We ran RPBE//rev-vdW-DF2 on the reaction Ru(CH3)Cp(CO)2(g) + 8 CH3CH(CH3)OH(g) → Ru(s) + 8 CH3C(CH2)OH(g) + 2 CO(g) + 6 CH4(g) (remark: this method missed its lab check, putting depositions too far uphill) and found that its reaction energy (electronic) is 3.23 eV, its reaction free energy at 200 °C with each gas at 1 bar is -2.46 eV, its reaction free energy at 300 °C with each gas at 1 bar is -3.50 eV and its reaction free energy at 400 °C with each gas at 1 bar is -4.53 eV.

We ran rev-vdW-DF2 on the reaction 1/4 CoSi(s) + SiHCl3(g) → 1/4 CoSi2(s) + 3/4 SiCl4(g) + 1/2 H2(g) (remark: not checked against measurements) and found that its reaction energy (electronic) is -0.05 eV, its reaction free energy at 200 °C with each gas at 1 bar is -0.12 eV, its reaction free energy at 300 °C with each gas at 1 bar is -0.13 eV and its reaction free energy at 400 °C with each gas at 1 bar is -0.14 eV.

We ran rev-vdW-DF2 on the reaction Mo(PhMe)2(g) + 6 CH3CH(CH3)OH(g) → Mo(s) + 6 CH3C(CH3)O(g) + 14/3 CH3CHCH2(g) (remark: this method missed its lab check, putting depositions too far uphill) and found that its reaction energy (electronic) is 2.50 eV, its reaction free energy at 200 °C with each gas at 1 bar is -1.97 eV, its reaction free energy at 300 °C with each gas at 1 bar is -2.80 eV and its reaction free energy at 400 °C with each gas at 1 bar is -3.62 eV.

We ran optB88-vdW//rev-vdW-DF2 on the reaction 2 Al(CH3CH(CH2)CH3)3(g) + Ni(Me-amd)2(g) → Ni(s) + 2 Al(CH3CH(CH2)CH3)2(Me-amd)(g) + 2 CH3C(CH2)CH3(g) + H2(g) (Me-amd: N,N'-dimethylacetamidinate) (remark: this method missed its lab check, putting depositions too far uphill) and found that its reaction energy (electronic) is -2.64 eV, its reaction free energy at 200 °C with each gas at 1 bar is -4.17 eV, its reaction free energy at 300 °C with each gas at 1 bar is -4.44 eV and its reaction free energy at 400 °C with each gas at 1 bar is -4.71 eV.

When the reaction Cu(P(CH3)3)(acac)(g) + 3/2 [Al(N(CH3)2)3]2(g) + 7/2 H2(g) → CuAl2(s) + Al(N(CH3)2)2(acac)(g) + P(CH3)3(g) + 7 HN(CH3)2(g) (acac: acetylacetonate) is calculated with r2SCAN+rVV10//rev-vdW-DF2 (remark: this method missed its lab check, putting depositions too far uphill), the reaction energy (electronic) is 1.81 eV, the reaction free energy at 200 °C with each gas at 1 bar is -0.78 eV, the reaction free energy at 300 °C with each gas at 1 bar is -1.40 eV and the reaction free energy at 400 °C with each gas at 1 bar is -2.01 eV.

When the reaction Rh(acac)(cod)(g) + 3/4 AlH3(N(CH3)3)(g) → Rh(s) + 3/4 AlH3(g) + CH2CO(g) + 23/4 C2H4(g) + 3/4 HCN(g) + CO(g) (acac: acetylacetonate, cod: 1,5-cyclooctadiene) is calculated with optB88-vdW//rev-vdW-DF2 (remark: this method missed its lab check, putting depositions too far uphill), the reaction energy (electronic) is 7.83 eV, the reaction free energy at 200 °C with each gas at 1 bar is 0.92 eV, the reaction free energy at 300 °C with each gas at 1 bar is -0.36 eV and the reaction free energy at 400 °C with each gas at 1 bar is -1.63 eV.

We ran RPBE//rev-vdW-DF2 on the reaction 2 Ni(tmeda)Cl2(g) + SiH4(g) → Ni2Si(s) + 2 tmeda(g) + 4 HCl(g) (tmeda: tetramethylethylenediamine) (remark: this method missed its lab check, putting depositions too far uphill) and found that its reaction energy (electronic) is -0.91 eV, its reaction free energy at 200 °C with each gas at 1 bar is -3.44 eV, its reaction free energy at 300 °C with each gas at 1 bar is -3.91 eV and its reaction free energy at 400 °C with each gas at 1 bar is -4.38 eV.

We ran rev-vdW-DF2 on the reaction Sc(N(CH3)2)3(g) + 3 Al(CH3)3(g) + 3 H2(g) → Al3Sc(s) + 3 HCN(g) + 12 CH4(g) (remark: this method missed its lab check, putting depositions too far uphill) and found that its reaction energy (electronic) is -3.09 eV, its reaction free energy at 200 °C with each gas at 1 bar is -7.29 eV, its reaction free energy at 300 °C with each gas at 1 bar is -8.18 eV and its reaction free energy at 400 °C with each gas at 1 bar is -9.03 eV.

When the reaction Ir(MeCp)(cod)(g) + 9/2 CH3CH(CH3)OH(g) → Ir(s) + 9/2 CH3C(CH3)O(g) + 7 C2H4(g) (cod: 1,5-cyclooctadiene) is calculated with optB88-vdW//rev-vdW-DF2 (remark: this method missed its lab check, putting depositions too far uphill), the reaction energy (electronic) is 4.54 eV, the reaction free energy at 200 °C with each gas at 1 bar is -1.59 eV, the reaction free energy at 300 °C with each gas at 1 bar is -2.71 eV and the reaction free energy at 400 °C with each gas at 1 bar is -3.83 eV.

We ran RPBE//rev-vdW-DF2 on the reaction 9 Mo(s) + Al(CH3)3(g) → Mo3Al(s) + 3 Mo2C(s) + 9/2 H2(g) (remark: this method missed its lab check, putting depositions too far uphill) and found that its reaction energy (electronic) is -0.38 eV, its reaction free energy at 200 °C with each gas at 1 bar is -2.64 eV, its reaction free energy at 300 °C with each gas at 1 bar is -2.94 eV and its reaction free energy at 400 °C with each gas at 1 bar is -3.25 eV.

We ran optB88-vdW//rev-vdW-DF2 on the reaction HCHO(g) → 1/2 CO2(g) + 1/2 CH4(g) (remark: not checked against measurements) and found that its reaction energy (electronic) is -1.33 eV, its reaction free energy at 200 °C with each gas at 1 bar is -1.19 eV, its reaction free energy at 300 °C with each gas at 1 bar is -1.17 eV and its reaction free energy at 400 °C with each gas at 1 bar is -1.15 eV.

We ran RPBE//rev-vdW-DF2 on the reaction Ru(tmm)(CO)3(g) + 6 AlH3(N(CH3)3)(g) → RuAl6(s) + CH3C(CH2)CH3(g) + 6 N(CH3)3(g) + 3 CO(g) + 8 H2(g) (tmm: trimethylenemethane) (remark: this method missed its lab check, putting depositions too far uphill) and found that its reaction energy (electronic) is -2.43 eV, its reaction free energy at 200 °C with each gas at 1 bar is -9.38 eV, its reaction free energy at 300 °C with each gas at 1 bar is -10.76 eV and its reaction free energy at 400 °C with each gas at 1 bar is -12.14 eV.

When the reaction Co(tmeda)Cl2(g) + 2 SiH3N(CH3)2(g) → CoSi2(s) + tmeda(g) + 2 HN(CH3)2(g) + H2(g) + 2 HCl(g) (tmeda: tetramethylethylenediamine) is calculated with RPBE//rev-vdW-DF2 (remark: this method missed its lab check, putting depositions too far uphill), the reaction energy (electronic) is -0.64 eV, the reaction free energy at 200 °C with each gas at 1 bar is -2.34 eV, the reaction free energy at 300 °C with each gas at 1 bar is -2.69 eV and the reaction free energy at 400 °C with each gas at 1 bar is -3.03 eV.

When the reaction MoOCl4(g) + 4 SiH3CH3(g) → MoSi2(s) + 2 SiCl2(g) + CO(g) + 15/2 H2(g) + 3 CH3(g) is calculated with RPBE//rev-vdW-DF2 (remark: this method missed its lab check, putting depositions too far uphill), the reaction energy (electronic) is 7.66 eV, the reaction free energy at 200 °C with each gas at 1 bar is 1.59 eV, the reaction free energy at 300 °C with each gas at 1 bar is 0.52 eV and the reaction free energy at 400 °C with each gas at 1 bar is -0.56 eV.

When the reaction 33/2 Mo(s) + MoCp(CO)2(NO)(g) → 7 Mo2C(s) + Mo2N(s) + 3/2 MoO2(s) + 5/2 H2(g) is calculated with optB88-vdW//rev-vdW-DF2 (remark: this method missed its lab check, putting depositions too far uphill), the reaction energy (electronic) is -10.86 eV, the reaction free energy at 200 °C with each gas at 1 bar is -11.73 eV, the reaction free energy at 300 °C with each gas at 1 bar is -11.75 eV and the reaction free energy at 400 °C with each gas at 1 bar is -11.79 eV.

When TiSi2(s) formation via TiI4(g) + 4 SiH3N(CH3)2(g) → TiSi2(s) + 4 CH3NCH2(g) + 2 SiI2(g) + 8 H2(g) is calculated with rev-vdW-DF2 (remark: this method missed its lab check, putting depositions too far uphill), the reaction energy (electronic) is 8.17 eV, the reaction free energy at 200 °C with each gas at 1 bar is 1.70 eV, the reaction free energy at 300 °C with each gas at 1 bar is 0.56 eV and the reaction free energy at 400 °C with each gas at 1 bar is -0.59 eV.